Calculated properties

According to HSEsol, SnCoLi2S4 (Fmm2) has a computed electronic band gap of 2.39 eV. Measurements on SnCoLi2S4 (monoclinic, Pc) find a band gap of 2.42 eV. According to DFT-PBE, spinel Zn2SnO4 (Fd-3m) (remark: doubtful: it includes the strain energy of another functional's geometry) has a ΔEf of -1.51 eV atom⁻¹. At the rSCAN level, SnCdS2 (P-6m2) (remark: doubtful: it includes the strain energy of another functional's geometry) shows a ΔEf of -0.38 eV atom⁻¹. At the DFT-PBE level, CuSn2 (Fm-3m) shows a Hill shear modulus of 14.91 GPa, an isotropic Young's modulus in the Voigt–Reuss–Hill (VRH) scheme of 41.61 GPa, an elastic tensor component C11 of 108.1 GPa, an elastic tensor component C12 of 45.27 GPa, an elastic tensor component C44 of 8.59 GPa and a Poisson's ratio (Hill) of 0.395. At the DFT-r2SCAN level, cristobalite-type BPO4 (I-4) (+2.25% biaxial strain in the (001) plane, other dimensions held) (remark: without LO-TO splitting) shows an ω_max(Γ) of 1135 cm⁻¹. According to DFT-PBE, WNbO4 (Cmmm) (at 6 gigapascals) has a maximum first-shell W–neighbour separation r_max of 2.038 Å and a (V − V0)/V0 of -2.202 %. At the DFT-PBE level, Mn3CoLi2O8 (R-3m) (under uniaxial strain of +1% in the [11-20] direction) shows a maximum atom-resolved spin moment of 2.255 μB, an E_strained − E_unstrained of 0.590 meV per atom and a uniaxial normal stress (compression negative) of 1.919 GPa. At the DFT-PBE level, ZrCS (C2/m) (under biaxial strain of +2% in the (001) plane) shows a density of states N(E) averaged over approximately EF ± 0.2 eV of 0.220 states/eV per atom, an E_strained − E_unstrained of 6.361 meV per atom and an average in-plane stress (σxx + σyy)/2 (tensile > 0) of 3.650 GPa. According to DFT-r2SCAN, MgSiAs2O8 (Amm2) (under uniaxial strain of +1% in the [010] direction) has an a of 5.790 Å, a lattice constant b of 6.459 Å, a unit-cell parameter c of 7.207 Å, a ρ of 4.069 g cm⁻³, a nearest-neighbor distance averaged over all atoms of 1.716 Å and a min. Si–1NN distance of 1.789 Å. According to DFT-r2SCAN, Al2NP (P3m1) (under biaxial strain of -1% in the (0001) plane) has a perpendicular strain ε⊥ along the (0001) normal of 0.467 %. At the DFT-PBEsol level, ZrHf3O8 (Amm2) shows an a of 3.572 Å, a lattice constant b of 7.142 Å, a unit-cell parameter c of 10.34 Å, a ρ of 9.504 g cm⁻³ and a nearest-neighbor distance averaged over all atoms of 2.064 Å. At the PET-OMat-S (machine-learned potential) level, ZrSSe (Imma) shows a ΔEf of -1.45 eV atom⁻¹.